According to MS1, substitutional bismuth on the calcium site (site 3 of 3) in rhombohedral Ca3Gd4O9 (#146) (1 in 6) (remark: doubtful: it includes the strain energy of another functional's geometry) has a ΔE_sub of -1.83 eV. According to DFT (PBEsol), substitutional zinc on the lithium site in rhombohedral LiLuC2O6 (#148) (1 in 4) has a ΔE_sub of 4.60 eV. At the PET-OMAD-S (machine-learned potential) level, substitutional mercury on the aluminum site in tetragonal SrRhAl4Si2 (#123) (1 in 16) shows a ΔE_sub of 0.89 eV. According to PBEsol+D3, substitutional tin on the germanium site in trigonal InGeO3 (#162) (1 in 6) (remark: doubtful: it includes the strain energy of another functional's geometry) has a ΔE_sub of 0.56 eV. At the r2SCAN meta-GGA level, substitutional hafnium on the zirconium site in tetragonal Zr2AgSe4 (#141) (1 in 8) shows a ΔE_sub of 0.21 eV. At the PET-MAD-S 1.6 (machine-learned potential) level, substitutional bromine on the sulfur site (site 5 of 5) in monoclinic Sn4S5SeTe2 (#6) (1 in 10) (remark: doubtful: it includes the strain energy of another functional's geometry) shows a ΔE_sub of -0.27 eV. At the HSE06 hybrid DFT level, Cl substituting for S in Mg3SSe2 (Cc) (1 in 6) (remark: doubtful: it includes the strain energy of another functional's geometry) shows a ΔE_sub of 2.05 eV. According to r2SCAN+rVV10, substitutional yttrium on the lanthanum site in orthorhombic SrLaNiO4 (#63) (1 in 4) (remark: doubtful: it includes the strain energy of another functional's geometry) has a ΔE_sub of -0.45 eV.